Calculated properties

rhombohedral lanthanum aluminate (R-3c, rhombohedral)
functional: vdW-DF3-opt2
calculated band gap: 3.89 eV
measured: band gap 5.6 eV (perovskite)

Ti4N3 (Cmmm), -2.25% uniaxial strain along [010], other dimensions held
functional: HSE06
calculated band gap: 0.00 eV